Computed values

Ta₂TiSi₂C₅ (space group P3m1, #156) was studied in OFR2, where its D(E) averaged from about 0.2 eV below to about 0.2 eV above EF equals 0.326 states/eV per atom.

Within v2-sregTM, TiMnCo₄Sn₂ intermetallic (space group P4/nmm, #129) is found to have a D(E) averaged from about 0.4 eV below to about 0.4 eV above EF of 0.325 states/eV per atom, a near-EF spin polarization of 80.67 % and a maximum local spin moment of 3.284 μB.

MnPd₅ intermetallic (space group Cmmm, #65) was studied in mBEEF, where its net magnetization equals 0.96 μB/atom.

KLuO2 (space group P63/mmc) (at 10 GPa) was studied in AM05, where its calculated electronic band gap equals 3.65 eV.

Within GGA-PBEsol, ordered Sr₀.₅Ca₀.₅CuF₄ (space group I422, #97) is found to have a net magnetization of 0.17 μB/atom.

Within r²SCAN, HAlSeO₅ (space group C2/c, #15) is found to have a cell volume per atom of 10.5 Å³ per atom.

Within LDA, Ge₂HfCl₇F (space group Cm, #8) (remark: doubtful: it includes the strain energy of another functional's geometry) is found to have a formation energy per atom of -1.62 eV atom⁻¹.

Within HISS, Ba₄Pd intermetallic (space group Pm-3m, #221) is found to have a cell volume per atom of 55.1 Å³ per atom.

CoAg4Cu3 (space group P3m1) was studied in LDA, where its net magnetization equals 0.21 μB/atom.

ordered Sn₀.₅Ge₀.₅Se (space group Pmn2₁, #31) ([100] axis strained by +1%, remaining dimensions unchanged) was studied in r2SCAN+rVV10, where its hole eff. mass (directional harmonic avg.) equals 0.284 m_e, its strain energy equals 0.542 meV per atom and its σ (uniaxial, tension positive) equals 0.786 GPa.

Within PET-OMat-S (machine-learned potential), Pd₄In₃Sb (palladium indium antimonide) (space group Cmmm, #65) (remark: without LO-TO splitting) is found to have a top zone-centre optical mode of 174 cm^-1.

Within HSE06, ordered Ba₀.₅Sr₀.₅Cl₂ (space group P4/mmm, #123) (ε_biax = +0.8% in the (110) plane) is found to have a calculated Eg (direct) of 6.472 eV, a hole eff. mass (directional harmonic avg.) of 1.106 m_e, a strain energy of 0.963 meV per atom and a ⟨σ∥⟩ (tension positive) of 0.546 GPa.

Within DD-RSH-CAM, RbNbO3 (space group P4mm) is found to have a calculated Eg (direct) of 5.618 eV.

HfSn2Te6 (space group C2/m) (-0.5% uniaxial strain along [001]) was studied in rev-vdW-DF2, where its cell volume per atom equals 31.2 Å³ per atom.

Within TASK, NaBiAg₂Cl₆ (sodium bismuth silver chloride) (space group R3, #146) (at 6 GPa) is found to have a calculated Eg (direct) of 4.079 eV.

Sc₄As₃S (space group Cmmm, #65) was studied in BEEF-vdW, where its cell volume per atom equals 20.1 Å³ per atom.

Ti₃Sb₄ (titanium antimonide) (space group I4/mmm, #139) was studied in PET-OMAD-S (machine-learned potential), where its formation energy per atom equals -0.42 eV atom⁻¹.

Sb₇O₅F₁₁ (space group C2, #5) was studied in r²SCAN (remark: doubtful: it includes the strain energy of another functional's geometry), where its formation energy per atom equals -2.13 eV atom⁻¹.

ilmenite NiTiO3 (space group R-3) (at 8 GPa) was studied in GGA-PBEsol (remark: doubtful), where its conduction-band effective mass equals 1.99 m_e.

Within LAK, AgIn₄I₅ (silver indium iodide) (space group R-3m, #166) is found to have a calculated Eg (direct) of 1.672 eV.

Within PET-MAD-S 1.6 (machine-learned potential), Hf₂AgAs₄ (hafnium silver arsenide) (space group P-4m2, #115) is found to have an elastic constant C44 of 27.28 GPa, a νH of 0.327, a polycrystalline longitudinal elastic wave velocity vl of 3.992 km s⁻¹, a speed of sound (shear waves, polycrystal) of 2.025 km s⁻¹ and a Debye temperature ΘD from the average sound velocity of 250.4 K.

Within B3LYP, CaSn₂S₃ (calcium tin sulfide) (space group P-3m1, #164) is found to have a threshold energy for strong absorption (10 per micrometer) of 2.793 eV, an optical reflectance for 589 nm light of 30.20 %, an index of refraction n for 589 nm light of 3.439, a 589 nm extinction coefficient of 0.059, an index of refraction n for 193 nm light of 1.409 and a 193 nm extinction coefficient of 2.782.

Within MACE-MPA-0 (machine-learned potential), PdNi₆Ge₄ (palladium nickel germanide) (space group P3m1, #156) is found to have a Hill-averaged shear modulus GH of 25.81 GPa, a VRH-averaged elastic modulus E of 72.93 GPa, an elastic constant C11 of 210.4 GPa, an elastic constant C12 of 159.4 GPa, an elastic constant C13 of 112.1 GPa and an elastic constant C33 of 138.5 GPa.

NpCo2Si2 (space group I4/mmm) was studied in GGA-PBEsol (remark: not the ground state), where its net magnetization equals 0.75 μB/atom.